First-principles data

With r2SCAN+rVV10, we obtain for the reaction Ti(OiPr)4 → Ti(OiPr)3* + OiPr* (dissociative adsorption) on bare α-Al2O3(0001) (1.37 nm² surface cell) (remark: charges from the smooth valence density) a q$_{Bader}$ of the atoms that came from the gas, with the products adsorbed of -0.38 e.
Calculations on the etch step CCl4(g) → CCl3 (near the surface, with no covalent bond to it) + Cl (on 2 In), where the CCl3 is held as a cation (CCl4 breaking its C-Cl bond) on bare bixbyite In2O3(111) (1.78 nm² cell) with r2SCAN+rVV10 (remark: charges from the smooth valence density) yield a net Bader charge on the atoms originating from the gas at the transition state of -0.02 e and a Σq_Bader (gas-derived atoms, products adsorbed) of -0.11 e.
Calculations on the etch step (*C)2Si(OH)2 + H2O(g) → (*C)Si(OH)3 + *CH (H2O breaking the Si-C back bond; once the site has reacted with 1 H2O) on 4H-SiC(0001) surface with each topmost Si atom terminated by one H atom (0.98 nm² supercell) with r2SCAN+rVV10 (remark: on the hexagonally stacked one of this polytype's two terraces; charges from the smooth valence density) yield a net Bader charge on the atoms originating from the gas at the transition state of -0.07 e and a Σq_Bader (gas-derived atoms, products adsorbed) of -0.75 e.
Calculations on the etch step *GaBr + HBr(g) → *GaBr-Br + H (on 1 As), where Br is shared with Ga (HBr splitting its H-Br bond; once the site has reacted with 1 HBr) on clean GaAs(110) surface (1.35 nm² supercell) with r2SCAN+rVV10 (remark: the molecule first splits at other atoms; the saddle covers only a later part of the step; charges from the smooth valence density) yield a net Bader charge on the atoms originating from the gas at the transition state of -0.77 e.
Calculations on the etch step (*O)2Si(OH)2 + H2O(g) → (*O)Si(OH)3 + *OH (H2O breaking the Si-O back bond, with a neighbouring group of the surface as the proton's relay; once the site has reacted with 1 H2O) on α-quartz SiO2(10-10) with 7.6 vicinal silanols per nm² (1.31 nm² cell) with r2SCAN+rVV10 (remark: charges from the smooth valence density) yield a net Bader charge on the atoms originating from the gas at the transition state of -0.03 e and a Σq_Bader (gas-derived atoms, products adsorbed) of -0.09 e.